Computed values

CaPdO3 [Cmcm] | MACE-MPA-0 (machine-learned potential) | bulk modulus 134 GPa
PdNiGe [P4/nmm] | PBEsol | volume 13 Å³ per atom